Calculated properties

Calculations on the (110) facet of CsCl-type iron monoaluminide (slab thickness = 4.0 Å) with PW91 yield a workfunction of 4.38 eV. Calculations on the (100) facet of CSiTi2 (space group Imm2) (slab thickness = 8.8 Å) with GGA-PBEsol yield a workfunction of 4.14 eV. With r2SCAN meta-GGA, we obtain for a (001)-oriented slab of nickel germanide (around 9 angstroms thick, outermost germanium swapped out for silicon) a workfunction of 4.40 eV. With WC, we obtain for the (0001) facet of Cd3Sc (space group P63/mmc) (slab thickness = 9.6 Å) a workfunction of 4.01 eV. Calculations on the (11-20) facet of PbTh (space group R-3m) (slab thickness = 7.0 Å) with r2SCAN meta-GGA yield a workfunction of 3.17 eV. Calculations on the (100) facet of barium monosilicide (space group Cmcm) (slab thickness = 7.4 Å) with r2SCAN+SOC yield a workfunction of 3.14 eV. Calculations on the (11-20) facet of HfMoN2 (space group P-6m2) (slab thickness = 7.5 Å) with GGA-PBE yield a workfunction of 3.91 eV. Calculations on the (001) surface of Ru2Pt (space group Immm) (8.3 Å film) with GGA-PBE yield a workfunction of 4.27 eV.